Computed values

According to scalar-relativistic r2SCAN, an isolated pair of neutral Pd and Cs atoms (lowest electronic state found) has a gap from the lowest to the next electron configuration found with the atoms 0.6 Å apart of 0.54 eV, a gap from the lowest to the next electron configuration found with the atoms 0.7 Å apart of 0.11 eV, a gap from the lowest to the next electron configuration found with the atoms 0.8 Å apart of 0.16 eV and a gap from the lowest to the next electron configuration found with the atoms 0.9 Å apart of 0.81 eV.